Simulation summary

[LDA] FeSb2O6 [P4_2/mnm], (100) facet, 7.0-Å-thick slab (remark: doubtful): near-E_F spin polarization = -61.09 %
[PBEsol] Ca2GaSi [Amm2], (010) facet, 13.2-Å-thick slab: workfunction = 3.34 eV
[PBEsol] TiCoNi6 [P4/mmm], Mn substituting for Ni (site 2 of 2), 1 in 24: energy of substitution = 0.19 eV
[PBEsol] Ca2CrNbO6 [P2_1/c] (remark: not the ground state): B_0 = 182 GPa